{"compound": "Cu2Cr3AsS8", "space_group": "R-3m", "method": "GGA-PBEsol", "D(E) averaged from about 0.4 eV below to about 0.4 eV above EF [states/eV per atom]": 0.399, "spin polarization near the Fermi level [%]": 63.08, "maximum local spin moment [Bohr magnetons]": 2.434}
{"compound": "Ag2CdSiSe3Te", "space_group": "Cm", "system": "Hg substituting for Cd, 1 in 4", "method": "r²SCAN", "lattice parameter a [angstrom]": 8.509, "unit-cell parameter b [angstrom]": 8.340, "c [angstrom]": 7.378, "average distance from the dopant site to its 4 nearest neighbors [angstrom]": 2.761, "per-atom volume change ΔV/V0 [%]": 0.080}
{"compound": "CsRb3Cu2As2", "space_group": "Pm", "system": "Sn substituting for As (9-fold site), 25% Sn", "method": "HSE06", "computed largest eigenvalue gap in the neighborhood of the Fermi level [eV]": 0.646, "computed electronic gap between occupied and empty levels [eV]": 0.646, "cell spin magnetic moment [Bohr magnetons]": 1, "maximum local spin moment [Bohr magnetons]": 0.168}
{"compound": "cubic antiperovskite Ca3GeO", "space_group": "Pm-3m", "system": "substitutional tantalum on the calcium site, 1 of 24 replaced", "method": "r²SCAN", "lattice parameter a [angstrom]": 4.682, "average distance from the dopant site to its 2 nearest neighbors [angstrom]": 2.306, "per-atom volume change ΔV/V0 [%]": -1.452}
{"compound": "Cs2KCr3Te6", "space_group": "C2/m", "method": "PBEsol+SOC", "total magnetic moment per atom [μB per atom]": 0.75}
{"compound": "Ta2VO6", "space_group": "Cm", "method": "GGA-PBEsol", "total magnetic moment per atom [μB per atom]": 0.30}
{"compound": "NbRhNi8Al2", "space_group": "P4/mmm", "method": "LDA (VWN)", "D(E) averaged from about 0.4 eV below to about 0.4 eV above EF [states/eV per atom]": 0.917}
{"compound": "Ca2RhIn8", "space_group": "P4/mmm", "system": "neutral Ca vacancy, 33-atom cell, from the pure elements", "method": "HSE06", "remark": "doubtful: it includes the strain energy of another functional's geometry", "ΔEf [eV]": 1.79}
{"compound": "Al4N2PAs", "space_group": "P3m1", "system": "C substituting for As, 1 in 4", "method": "OFR2", "D(E) averaged from about 0.4 eV below to about 0.4 eV above EF [states/eV per atom]": 0.098}
{"compound": "V5B2Ge", "space_group": "I4/mcm", "system": "neutral boron self-interstitial, supercell of 32 atoms", "method": "SOGGA11", "D(E) averaged from about 0.4 eV below to about 0.4 eV above EF [states/eV per atom]": 0.445}
{"compound": "Li2TlCl3", "space_group": "P-4m2", "method": "GGA-PBEsol", "bulk modulus B [GPa]": 27}
{"compound": "Al8PNAs2Bi2Sb2", "space_group": "Pm", "method": "r²SCAN", "remark": "doubtful: the cells may differ in a second way, such as a distortion that only some of them made, so their differences needn't come from the stated change", "average distance from P to its 4 nearest neighbors [angstrom]": 2.371, "average distance from N to its 4 nearest neighbors [angstrom]": 2.022}
{"compound": "Co3IrAl4", "space_group": "Im-3m", "method": "PET-OMat-S (machine-learned potential)", "V/N [Å³/atom]": 12.3}
{"compound": "Y2HfPt3Si4", "space_group": "P-4m2", "system": "Au substituting for Pt (8-fold site), 1 in 9", "method": "TM", "D(E) averaged from about 0.4 eV below to about 0.4 eV above EF [states/eV per atom]": 0.342}
{"compound": "Ti2Co3Al3", "space_group": "P4mm", "system": "substitutional lead on the aluminum site (12-fold site), 1 of 12 replaced", "method": "LDA", "D(E) averaged from about 0.4 eV below to about 0.4 eV above EF [states/eV per atom]": 0.672}
{"compound": "ScAuSn", "space_group": "P-62m", "method": "GGA-PBEsol", "D(E) averaged from about 0.4 eV below to about 0.4 eV above EF [states/eV per atom]": 0.623}
{"compound": "In3GaS4Te2", "space_group": "Cm", "method": "HSEsol", "D(E) averaged from about 0.4 eV below to about 0.4 eV above EF [states/eV per atom]": 0.025}
{"compound": "Rb2SrSn2S4", "space_group": "C2/m", "method": "PET-OMAD-S (machine-learned potential)", "bulk modulus B [GPa]": 23}
{"compound": "TeP2O6F2", "space_group": "P-3", "system": "neutral fluorine vacancy, supercell of 33 atoms", "method": "r2SCAN+rVV10", "cell spin magnetic moment [Bohr magnetons]": 1, "maximum local spin moment [Bohr magnetons]": 0.262}
{"compound": "InGaSe3", "space_group": "Cc", "system": "neutral gallium-on-indium antisite defect, 30-atom host supercell, chemical potentials taken from the elemental phases", "method": "r²SCAN", "ΔEf [eV]": 0.00}
{"compound": "Na2FeBr4", "space_group": "Cmmm", "system": "substitutional tellurium on the bromine site (4-fold site), 1 of 16 replaced", "method": "HSE06", "cell spin magnetic moment [Bohr magnetons]": 17}
{"compound": "pyrite-type CdSe2", "method": "GGA-PBEsol", "remark": "doubtful", "static dielectric constant": 19.3}
{"compound": "A15 V3Pd", "system": "substitutional arsenic on the palladium site, 1 of 8 replaced", "method": "HSE06", "ΔE_sub [eV]": -2.38}
{"compound": "SrCuBi", "space_group": "P-6m2", "system": "substitutional antimony on the bismuth site, 1 of 8 replaced", "method": "SG4", "ΔE_sub [eV]": -0.52}
{"compound": "AgHg2BS4", "space_group": "Pmn21", "method": "r²SCAN", "lattice parameter a [angstrom]": 7.796, "unit-cell parameter b [angstrom]": 6.619, "c [angstrom]": 6.456}
{"compound": "huanzalaite (magnesium wolframate)", "system": "substitutional erbium on the tungsten site, 1 of 4 replaced", "method": "GGA-PBEsol", "ΔE_sub [eV]": 4.15}
{"compound": "HgRhF6", "space_group": "R-3", "method": "HSE06", "computed electronic gap between occupied and empty levels [eV]": 2.050, "maximum local spin moment [Bohr magnetons]": 0.693}
{"compound": "CoPt2Ni", "space_group": "P4/mmm", "system": "(110) surface, 5.7 Å film", "method": "r²SCAN", "electron work function [eV]": 5.14}
{"compound": "Sc2PAs", "space_group": "P63/mmc", "system": "neutral scandium vacancy, supercell of 32 atoms", "method": "LDA", "D(E) averaged from about 0.4 eV below to about 0.4 eV above EF [states/eV per atom]": 0.322}
{"compound": "Nb6NiCu", "space_group": "I4/mmm", "method": "N12", "D(E) averaged from about 0.2 eV below to about 0.2 eV above EF [states/eV per atom]": 1.091}
{"compound": "CsB3H3", "space_group": "Fm-3m", "method": "B1WC", "computed largest eigenvalue gap in the neighborhood of the Fermi level [eV]": 5.263, "computed electronic gap between occupied and empty levels [eV]": 5.263}
{"compound": "(0 0 1) BaAgInP2 surface", "space_group": "C2/m", "system": "d_slab = 9.1 Å", "method": "r²SCAN", "ionization energy [eV]": 3.03}